Simulation summary

According to GGA-PBEsol, Cd3BeS2Te2 [R3m, no. 160] has a stiffness matrix element C44 of 14.44 GPa, a νH of 0.347, a vL (polycrystal) of 3.831 km s⁻¹, a transverse elastic wave velocity in the polycrystal of 1.853 km s⁻¹ and a θD^el of 208.9 K. At the vdW-DF2 level, KGaSnS4 [I-4, no. 82] shows a computed energy gap of 1.96 eV. When KGaSnS4 (cubic, Pa-3) is measured, the band gap is 2.1 eV.